Computed values

## Ge1 O3 Ti1 (P4mm), pressurized to 4 GPa
HSE06+BSE results
binding energy of the lowest direct exciton: 0.472 eV
refractive index at 589 nm with excitons: 2.595

## Al1 Gd1 H6 (R$\bar{3}$m), keeping the PrAlH$_{6}$ lattice
HSE06+BSE results
remark: doubtful
binding energy of the lowest direct exciton: 0.382 eV
energy of the lowest bright exciton: 3.218 eV
refractive index at 589 nm with excitons: 2.756

## Ge1 H4 (P2$_{1}$2$_{1}$2$_{1}$)
G0W0+BSE results
binding energy of the lowest direct exciton: 1.178 eV
energy of the lowest bright exciton: 8.275 eV
onset of strong absorption (10 per μm): 8.056 eV
reflectance at 589 nm: 5.392 %
refractive index at 589 nm: 1.605
refractive index at 193 nm: 1.952

## Br (Cmce)
G0W0+BSE results
binding energy of the lowest direct exciton: 0.724 eV

## Ge1 S4 Si1 (I$\bar{4}$)
HSE06+BSE results
binding energy of the lowest direct exciton: 0.550 eV
energy of the lowest bright exciton: 3.338 eV
refractive index at 589 nm with excitons: 2.495

## Ca1 F6 In1 Na1 (P3)
HSE06+BSE results
binding energy of the lowest direct exciton: 1.550 eV
energy of the lowest bright exciton: 5.625 eV
refractive index at 589 nm with excitons: 1.618

## Ba2 O6 Sn1 Ti1 (Fm$\bar{3}$m), uniaxial strain ε = -1.5% along [110]
G0W0+BSE results
binding energy of the lowest direct exciton: 0.735 eV
refractive index at 589 nm with excitons: 2.288

## Cl6 Cs1 Hg1 Sc1 (P312)
G0W0+BSE results
binding energy of the lowest direct exciton: 1.446 eV
energy of the lowest bright exciton: 4.132 eV
refractive index at 589 nm with excitons: 1.727

## Ca2 O8 S1 Te1 (P$\bar{4}$m2)
HSE06+BSE results
binding energy of the lowest direct exciton: 3.429 eV
energy of the lowest bright exciton: 2.915 eV

## F3 N1 S1 (Pnma), pressurized to 2 GPa
HSE06+BSE results
binding energy of the lowest direct exciton: 2.913 eV
energy of the lowest bright exciton: 3.480 eV
refractive index at 589 nm with excitons: 1.625

## YGaCl6 (Fm-3m)
HSE06+BSE results
binding energy of the lowest direct exciton: 0.992 eV
refractive index at 589 nm with excitons: 1.940

## Ag1 Cl2 F4 Fr1 Sn1 (C2), ε$_{biax}$ = +1.6% in the (001) plane, all other strains zero
HSE06+BSE results
binding energy of the lowest direct exciton: 2.167 eV